DFT results

Q: What does r²SCAN+rVV10 give for Th4EuAs5 in #12?
A: The main component Vzz of the EFG tensor at Eu is -0.48 ×10²¹ V/m², the ηQ(Eu) is 0.07, the magnitude of e²qQ/h at the Eu site is 10.4 MHz and the highest Eu NQR frequency is 3.12 MHz.

Q: What does r²SCAN+rVV10 give for HfCu2Ba2Se5 in #12?
A: The main component Vzz of the EFG tensor at Ba is -7.06 ×10²¹ V/m², the ηQ(Ba) is 0.95, the magnitude of e²qQ/h at the Ba site is 40.3 MHz, the highest Ba NQR frequency is 23.0 MHz, the main component Vzz of the EFG tensor at Cu is 1.58 ×10²¹ V/m² and the ηQ(Cu) is 0.07.

Q: What does DFT-HSE06 give for ZnAg3F7 in #8?
A: The calculated smallest valence-to-conduction band separation at the same k-point is 1.64 eV.

Q: What does DFT-r2SCAN give for Al2Zn15La2 in #166?
A: The perceptual lightness L* is 87, the CIELAB a* (+ red, − green) is -1, the colour coordinate b* is 0.00 and the C*ab is 1.

Q: What does DFT-r2SCAN give for Pd6YSi4 in #187?
A: The number of electrons in occupied 4d states per Y atom is 2.1, the band center ε_4d − EF of occupied Y states is -2.98 eV, the number of electrons in occupied 4d states per Pd atom is 9.2, the band center ε_4d − EF of occupied Pd states is -4.25 eV, the number of electrons in occupied 3p states per Si atom is 2.8 and the band center ε_3p − EF of occupied Si states is -4.36 eV.

Q: What does DFT-r2SCAN give for CsBrF2 in #166?
A: The mean Bader charge on cesium atoms is 0.94 e, the mean Bader charge on bromine atoms is 0.39 e and the mean Bader charge on fluorine atoms is -0.66 e.

Task: estimate the DFT-r2SCAN result for KSrCu2F8 in I-4.
Answer: calculated Eg (insulating spin channel) 0.25 eV

Q: What does DFT-r2SCAN give for InAgPdHf in #216?
A: The imaginary part of the interband dielectric function at 0.5 eV is 19, the imaginary part of the interband dielectric function at 0.75 eV is 19, the imaginary part of the interband dielectric function at 1 eV is 23, the imaginary part of the interband dielectric function at 1.25 eV is 30, the imaginary part of the interband dielectric function at 1.5 eV is 25 and the imaginary part of the interband dielectric function at 2 eV is 12.

Task: estimate the DFT-r2SCAN result for PuAg2LaO2Se2 in #99.
Answer: calculated electronic band gap 0.58 eV

Q: What does DFT-r2SCAN give for BiNi9TeS8 in P4/mmm?
A: The elastic constant C11 is 184 GPa, the elastic constant C12 is 66.5 GPa, the elastic constant C13 is 57.1 GPa, the elastic constant C33 is 137 GPa, the elastic constant C44 is 51.7 GPa and the elastic constant C66 is 42.1 GPa.

Q: What does DFT-r2SCAN give for Au2NiLa5 in #55?
A: The bare conduction-electron plasma energy Ep is 2.09 eV, the minimum Drude plasma frequency over polarization directions is 1.66 eV, the lowest plasmon energy is 11.12 eV, the −ε′/ε″ (633 nm) is 0.54, the αs (opaque sample) is 36 % and the luminous transmittance of a 10 nm thick film is 31 %.

Task: estimate the DFT-r2SCAN result for Cu9Mg2Dy in #194.
Answer: bare conduction-electron plasma energy Ep 4.54 eV, minimum Drude plasma frequency over polarization directions 3.59 eV, lowest plasmon energy 10.09 eV, −ε′/ε″ (633 nm) 1.6, αs (opaque sample) 22 % and luminous transmittance of a 10 nm thick film 38 %

Task: estimate the DFT-r2SCAN result for Ga6Ba4O12S in #217.
Answer: volume 20.0 A^3/atom

Task: estimate the DFT-r2SCAN result for Sn2Mn3CuS8 in #160.
Answer: Cu 3d projected DOS at the Fermi level (states/eV per Cu atom) 0.39, Mn 3d projected DOS at the Fermi level (states/eV per Mn atom) 0.41, Sn 5s projected DOS at the Fermi level (states/eV per Sn atom) 0.076, Sn 5p projected DOS at the Fermi level (states/eV per Sn atom) 0.042 and S 3p projected DOS at the Fermi level (states/eV per S atom) 0.33

Q: What does r²SCAN+rVV10 give for La8GeBi3Te4 in #166?
A: The volume is 34.5 A^3/atom.

Task: estimate the DFT-r2SCAN result for La2Pd4CuSn3 in P-4m2.
Answer: abs. cross section per particle volume (small sphere in water, 400–700 nm) 25 μm²/μm³ and abs. cross section per particle volume (small sphere in water, 700–1350 nm) 7.8 μm²/μm³